Computed values

r²SCAN+U gives PbNpOsO₆ in P3̄1c a magnetic moment per atom of 0.00 μB/atom. r2SCAN predicts that V2AuSn in I4/mmm has a magnetic moment per atom of 0.00 μB/atom. r2SCAN predicts that W₄Cr₅ in I4/mmm has a magnetic moment per atom of 0.00 μB/atom. r2SCAN predicts that NaFeVSe₃ in P2₁/m has a magnetic moment per atom of 0.31 μB/atom. r²SCAN+U gives LiMnFeO₄ in Imma a magnetic moment per atom of 0.29 μB/atom. r²SCAN+rVV10 predicts that Cs3Sc2PuS6 in C2/m has a magnetic moment per atom of 0.00 μB/atom. r2SCAN gives LiCeSn in P6₃mc a magnetic moment per atom of 0.09 μB/atom. r2SCAN predicts that CrPd₁₅In₄ in P4/mmm has a magnetic moment per atom of 0.00 μB/atom. r2SCAN gives SrHfNi₁₀ in Pmmm a magnetic moment per atom of 0.33 μB/atom. r2SCAN predicts that BaMn₂Ga₉ in P6/mmm has a magnetic moment per atom of 0.00 μB/atom. r²SCAN+U gives NiV₂O₆ in P3̄1m a magnetic moment per atom of 0.00 μB/atom. r²SCAN+U predicts that Ra3Bi2FeO9 in P-3m1 has a magnetic moment per atom of 0.00 μB/atom. r²SCAN+rVV10 gives CoTa₄Te₄ in Pbam a magnetic moment per atom of 0.00 μB/atom. r2SCAN predicts that CaTiIr in P4/nmm has a magnetic moment per atom of 0.08 μB/atom. r2SCAN gives MnCo₅Ga₄ in P4/mmm a magnetic moment per atom of 0.48 μB/atom. r2SCAN gives FeIr5In4 in P4/mmm a magnetic moment per atom of 0.00 μB/atom.